Formula  System  Method  Result
RhH(PF3)4(ads) on (Al,Rh)-terminated RhAl(110) with CH3CH(CH2)CH3(ads) already present at 1.7 nm⁻²  slab area 1.77 × 10⁻¹⁴ cm² per cell  rev-vdW-DF2  q_Bader(ads) -0.16 e; work function change upon adsorption, ΔΦ 0.00 eV; highest harmonic wavenumber of the adsorbate 1884 cm⁻¹
PH adsorbed on the Si-terminated (112) surface of tetragonal MoSi2  -  rev-vdW-DF2  q_Bader(ads) -0.66 e; change in work function due to adsorption of one adsorbate per 1.24 nm² 0.11 eV; highest harmonic wavenumber of the adsorbate 2217 cm⁻¹